First-principles data

r2SCAN run on YScIr (Pnma, orthorhombic) finished: electric field gradient (EFG) V_zz at iridium nuclei = -33.0 ×10²¹ V/m², (V_xx − V_yy)/V_zz at the Ir site = 0.12, magnitude of C_Q(Ir) = 650 MHz, maximum iridium nuclear quadrupole resonance (NQR) frequency = 326 MHz
r2SCAN run on Y2Fe2Rh2IrB4 (Fmmm, orthorhombic) finished: electric field gradient (EFG) V_zz at iridium nuclei = 22.5 ×10²¹ V/m², (V_xx − V_yy)/V_zz at the Ir site = 0.02, magnitude of C_Q(Ir) = 443 MHz, maximum iridium nuclear quadrupole resonance (NQR) frequency = 222 MHz
r2SCAN with spin–orbit coupling run on V3CrGa2N2 (P3m1, trigonal) finished: Cr orbital moment for magnetization along [243] = -0.016 μB, m_orb(Cr) for M ∥ a = -0.015 μB
HSE06 run on Bi2Te2O5(TeO3)2 (P21/c, monoclinic), conduction-band electrons finished: 300 K Seebeck coefficient when doped to 1e+18 carriers per cubic centimeter = -592 μV/K, 300 K Seebeck coefficient when doped to 1e+19 carriers per cubic centimeter = -394 μV/K, 300 K Seebeck coefficient when doped to 1e+20 carriers per cubic centimeter = -204 μV/K, 300 K Seebeck coefficient when doped to 1e+21 carriers per cubic centimeter = -51 μV/K
r2SCAN run on La4SbN2 (Cmcm, orthorhombic) finished: formation energy = -1.3 eV per atom
r2SCAN with HSE06 band edges run on Ba3Sc4O9 (R-3m, rhombohedral), Cl atom occupying an O lattice site, Wyck. 18h, x/a = 0.16, y/b = 0.84, z/c = 0.78, allowed chemical potentials that minimize the defect's E_f (remark: further charges may be stable) finished: formation energy with the Fermi level at midgap = 0.96 eV
r2SCAN with spin–orbit coupling run on MnTa4Se8 (F-43m, cubic) finished: manganese orbital moment m_orb for S ∥ c = 0.012 μB, m_orb(Mn) for M ∥ a = 0.013 μB
r2SCAN with spin–orbit coupling run on ScMnFe (Imma, orthorhombic) finished: manganese orbital moment m_orb for S ∥ c = 0.010 μB, iron orbital moment m_orb for S ∥ c = 0.050 μB, μ_orb of Mn (spins ∥ b) = 0.008 μB, μ_orb of Fe (spins ∥ b) = 0.046 μB
HSE06 with spin–orbit coupling run on MnAlSi (Pnma, orthorhombic) finished: undoped Seebeck coefficient at 900 K in the density-of-states scattering model = -608 μV/K
r2SCAN with spin–orbit coupling run on Fe4Pd5Ag (P4/mmm, tetragonal) finished: anisotropy constant K = -0.071 MJ/m³, E_MCA = -0.016 meV per magnetic atom
r2SCAN run on Ba4Nb3O10 (I4/mmm, tetragonal) finished: Q_LSP (−ε′/ε″) at 633 nm = 0.18, absorptance averaged over the solar spectrum in the opaque limit = 48 %
HSE06 with spin–orbit coupling run on Cd2SnSiAs4 (I-42m, tetragonal) finished: intrinsic carrier concentration at 300 K = 1.3e+17 cm⁻³, intrinsic carrier concentration at 600 K = 1.6e+18 cm⁻³, intrinsic carrier concentration at 900 K = 7.5e+18 cm⁻³